Computed values

At the DFT-r2SCAN level, SrCoPd in Pnma shows an E_form of -0.05 eV per atom.

At the DFT-r2SCAN level, LaThCo4B4 in P4/mmm shows an E_form of -0.46 eV per atom.

According to DFT-r2SCAN, BaSr5TiRu3SbO18 in R3 has a twist rate of the spin spiral of 158 ° per nm and a pitch length of the magnetic spiral of 23 angstrom.

According to r²SCAN+rVV10, SrMo2O4 in P4/mmm has a volume of 12.2 A^3/atom.